Computed values

| Formula | Case | Method | Remark | Result |
|---|---|---|---|---|
| amorphous In-Ga-Zn oxide (In:Ga:Zn = 4:2:3) | O atom (bonded to 1 In and 1 Ga; to 2 In and 1 Ga without the defect; 2.72 Å from the defect) at interstitial H (charge -1; as H on metal; nearest metals In at 1.7 Å, In at 2.1 Å, Zn at 2.9 Å, Ga at 3.0 Å and In at 3.1 Å) | HSE06 on r2SCAN geometries | such values missed their lab check; a learned potential made the glass; usually not the lowest form at this charge | quadrupole coupling C_Q of ¹⁷O 4.36 MHz |
| a-InGaZnO (In:Ga:Zn = 2:1:3) | O atom (bonded to 1 In, 1 Ga and 2 Zn; 3.53 Å from the defect) at an O vacancy (charge 0; the missing O was bonded to 1 In, 1 Ga and 2 Zn; nearest metals Zn at 1.7 Å, In at 1.7 Å, Ga at 2.0 Å, Zn at 2.4 Å and Zn at 3.5 Å) | HSE06 on r2SCAN geometries | such values missed their lab check; a learned potential made the glass; it may ionize in a larger cell; includes a lasting rearrangement of the glass | quadrupole coupling C_Q of ¹⁷O 3.56 MHz |
| a-InGaZnO (In:Ga:Zn = 2:1:1) | O atom (bonded to 2 Ga and 1 Zn; 3.02 Å from the defect) at an O vacancy holding one H (charge -1; as H on metal; the missing O was bonded to 2 In and 2 Zn; nearest metals Zn at 1.5 Å, Zn at 2.1 Å, In at 2.5 Å, In at 2.5 Å and In at 2.9 Å) | HSE06 on r2SCAN geometries | such values missed their lab check; a learned potential made the glass; it may ionize in a larger cell; metals trap two of the electrons, and in HSE06 such forms are almost never as stable as charge +1; includes a lasting rearrangement of the glass | quadrupole coupling C_Q of ¹⁷O 2.85 MHz |
| a-InGaZnO (In:Ga:Zn = 1:1:2) | O atom (bonded to 2 In and 2 Zn; 3.20 Å from the defect) at an O vacancy holding two H (charge +2; as one H on metal and a hydroxyl; the missing O was bonded to 2 In and 2 Zn; nearest metals In at 2.0 Å, Zn at 2.5 Å, In at 2.8 Å, Zn at 3.1 Å and Zn at 3.5 Å) | r2SCAN meta-GGA | such values missed their lab check; a learned potential made the glass; the sign means little, as η is near 1 | quadrupole coupling C_Q of ¹⁷O -0.97 MHz; field-gradient asymmetry η 0.94 |
| amorphous InGaZnO4 (cooled at 3 K/ps) | O atom (bonded to 1 In and 2 Ga at 1.84 to 2.15 Å), defect-free, quenched sample 2 | LAK on r2SCAN geometries | such values missed their lab check; a learned potential made the glass | quadrupole coupling C_Q of ¹⁷O 4.76 MHz |
| amorphous oxide of In and Ga in the atomic ratio 1:5 | O atom (bonded to 3 Ga; 2.87 Å from the defect) at an O vacancy (charge 0; the missing O was bonded to 1 In and 3 Ga; nearest metals Ga at 1.3 Å, In at 2.2 Å, Ga at 2.4 Å, Ga at 3.0 Å and In at 3.5 Å) | r2SCAN meta-GGA | such values missed their lab check; a learned potential made the glass | quadrupole coupling C_Q of ¹⁷O 5.80 MHz; field-gradient asymmetry η 0.51 |
| a-InGaZnO (In:Ga:Zn = 1:2:1) | O atom (bonded to 1 In, 1 Ga and 1 Zn; 2.87 Å from the defect) at an O vacancy holding one H (charge -1; as H on metal; the missing O was bonded to 1 In and 2 Ga; nearest metals In at 1.6 Å, Ga at 1.7 Å, Ga at 2.0 Å, Zn at 3.4 Å and In at 3.8 Å) | LAK on r2SCAN geometries | such values missed their lab check; a learned potential made the glass; metals trap two of the electrons, and in HSE06 such forms are almost never as stable as charge +1 | quadrupole coupling C_Q of ¹⁷O 5.72 MHz |
| amorphous Ga2O3 | O atom (bonded to 3 Ga; 2.47 Å from the defect) at an O vacancy (charge +2; the missing O was bonded to 3 Ga; nearest metals Ga at 1.8 Å, Ga at 2.2 Å, Ga at 2.4 Å, Ga at 2.4 Å and Ga at 3.2 Å) | LAK on r2SCAN geometries | such values missed their lab check; a learned potential made the glass; includes a lasting rearrangement of the glass | quadrupole coupling C_Q of ¹⁷O 5.12 MHz |
| a-InGaZnO (In:Ga:Zn = 2:2:1) | O atom (bonded to 1 In, 2 Ga and 1 Zn at 1.88 to 2.10 Å), defect-free, quenched sample 7 | LAK on r2SCAN geometries | such values missed their lab check; a learned potential made the glass | quadrupole coupling C_Q of ¹⁷O 3.82 MHz |
| amorphous oxide of In and Zn in the atomic ratio 5:1 | O atom (bonded to 3 In and 1 Zn; 2.84 Å from the defect) at interstitial H (charge -1; as H on metal; nearest metals In at 1.9 Å, In at 2.3 Å, Zn at 2.6 Å, Zn at 2.9 Å and In at 3.2 Å) | r2SCAN meta-GGA | such values missed their lab check; a learned potential made the glass; usually not the lowest form at this charge | quadrupole coupling C_Q of ¹⁷O -2.57 MHz; field-gradient asymmetry η 0.86 |
| a-InGaZnO (In:Ga:Zn = 5:1:3) | O atom (bonded to 2 Ga and 2 Zn; 3.91 Å from the defect) at an O vacancy (charge +2; the missing O was bonded to 1 Ga and 2 Zn; nearest metals Zn at 2.4 Å, Zn at 2.5 Å, Ga at 2.7 Å, In at 2.9 Å and Ga at 3.4 Å) | r2SCAN meta-GGA | such values missed their lab check; a learned potential made the glass | quadrupole coupling C_Q of ¹⁷O 3.41 MHz; field-gradient asymmetry η 0.75 |
| a-InGaZnO (In:Ga:Zn = 4:1:1) | O atom (bonded to 4 In; 2.63 Å from the defect) at an O vacancy (charge +2; the missing O was bonded to 3 In and 1 Zn; nearest metals Zn at 2.1 Å, In at 2.4 Å, In at 2.7 Å, In at 2.8 Å and Ga at 3.2 Å) | HSE06 on r2SCAN geometries | such values missed their lab check; a learned potential made the glass; includes a lasting rearrangement of the glass | quadrupole coupling C_Q of ¹⁷O -2.92 MHz |